{"formula": "ScSbSeTe2", "sg": "R-3m", "xc": "HSE06+D3(BJ)", "remark": "doubtful: it includes the strain energy of another functional's geometry", "energy of formation [eV per atom]": -0.86}
{"formula": "Ta4WSe10", "sg": "R3m", "xc": "r2SCAN+rVV10", "energy of formation [eV per atom]": -0.86}
{"formula": "strontium indium oxide", "sg": "R-3m, no. 166", "xc": "rev-vdW-DF2", "energy of formation [eV per atom]": -2.05}
{"formula": "TiGa2", "sg": "Cmmm, no. 65", "xc": "PBEsol", "energy of formation [eV per atom]": -0.50}
{"formula": "CoIrNi2Cu2", "sg": "C2/m, no. 12", "xc": "LDA", "remark": "doubtful: it includes the strain energy of another functional's geometry", "energy of formation [eV per atom]": 0.11}
{"formula": "Pt2VTeSe5", "sg": "Cm, no. 8", "xc": "WC", "energy of formation [eV per atom]": -0.39}
{"formula": "RuRhNi3Al5", "sg": "P4mm, no. 99", "xc": "PET-OMat-S (machine-learned potential)", "energy of formation [eV per atom]": -0.75}
{"formula": "MgCd2ZnTe4", "sg": "P-42m", "xc": "r2SCAN", "energy of formation [eV per atom]": -0.68}
{"formula": "Nb5Sn", "sg": "Cmmm, no. 65", "xc": "r2SCAN+SOC", "energy of formation [eV per atom]": -0.13}
{"formula": "Bi2LaAlO6", "sg": "R3, no. 146", "xc": "HSE06", "energy of formation [eV per atom]": -2.13}
{"formula": "Ru2CuAl6", "sg": "C2/c, no. 15", "xc": "HSE06", "remark": "doubtful: it includes the strain energy of another functional's geometry", "energy of formation [eV per atom]": -0.33}
{"formula": "Al4Bi2SeS", "sg": "I-4m2, no. 119", "xc": "SevenNet-0 (machine-learned potential)", "energy of formation [eV per atom]": -0.11}